| Crystal | Symmetry | Case | Theory | Remark | ΔBE(Zn 2p) vs. defect-free bulk [eV] |
|---|---|---|---|---|---|
| InGaZnO4 | P2/m | vacancy of Ga next to a vacancy of O, Ga and Zn ordered in rows, charge -1, on the O site with 2 Ga at 1.88 to 2.15 Å and 2 Zn at 1.97 Å, atom: Zn with 4 O at 1.92 to 2.12 Å, 2.2 Å from the defect | PBEsol ΔSCF on r²SCAN geometries | such values missed their lab check, which had only other elements | 0.61 |